indium(III) phosphide (InP), thin (110)-oriented layer, t ≈ 10 Å, outermost P atoms replaced with Sb by LDA → calculated band gap 0.26 eV
Zr4NiCu (space group I422), neutral zirconium-on-nickel antisite defect (ZrNi), 24-site supercell, all Δμ = 0 relative to the elemental phases by HSE06 (remark: doubtful: it includes the strain energy of another functional's geometry) → formation energy 1.99 eV
ordered Cd0.25Zn0.75S0.5Te0.5 (space group Cm), gallium substitutional on zinc (GaZn) (site 6 of 6), sublattice concentration 1/12 by HSE06 → calculated gap between filled and empty levels 0.000 eV
L10 NiFe (space group P4/mmm), Re substituting for Ni, 25% Re by r2SCAN → density of states within about 0.4 eV of the Fermi level 0.875 states/eV per atom, spin polarisation near the Fermi level -4.39 %, net spin moment of the cell 10.83 μB, largest spin moment on one atom 2.640 μB